First-principles data

aluminum impurity at the (10-13)[1-210] symmetric tilt boundary in hexagonal close-packed ruthenium, one impurity atom per 0.67 nm²
functional: DFT (PBEsol)
remark: the same calculation in r2SCAN missed its lab check
segregation energy at the preferred site with respect to the substitutional position in bulk Ru (negative = exothermic): -0.55 eV